AuTa/HfO2 interface | DFT-r2SCAN (remark: a learned potential made the glass; this method failed a lab check: effective work function on HfO₂) | effective metal work function: 4.11 eV
FeRu/HfO2 interface | DFT-r2SCAN (remark: a learned potential made the glass; this method failed a lab check: effective work function on HfO₂) | effective metal work function: 4.32 eV
Au3V on amorphous ZrO2 | DFT-r2SCAN (remark: a learned potential made the glass; this method failed a lab check: effective work function on HfO₂) | effective metal work function: 4.41 eV
Fe3V/HfO2 interface | DFT-r2SCAN (remark: a learned potential made the glass; this method failed a lab check: effective work function on HfO₂) | effective metal work function: 4.02 eV
Zn3Lu/SiO2 interface | DFT-r2SCAN (remark: a learned potential made the glass) | effective metal work function: 3.62 eV | Φ_m,vac (separated metal slab): 3.37 eV | unrelaxed W_sep: 1.26 J/m²
Pd3Be/SiO2 interface | DFT-r2SCAN (remark: a learned potential made the glass) | effective metal work function: 4.59 eV | Φ_m,vac (separated metal slab): 4.69 eV | unrelaxed W_sep: 0.399 J/m²
Ba3Ca on amorphous ZrO2 | DFT-r2SCAN (remark: a learned potential made the glass; this method failed a lab check: effective work function on HfO₂) | effective metal work function: 3.57 eV
HfPd on amorphous SiO2 | DFT-r2SCAN (remark: a learned potential made the glass) | effective metal work function: 3.99 eV | Φ_m,vac (separated metal slab): 3.86 eV | unrelaxed W_sep: 1.93 J/m²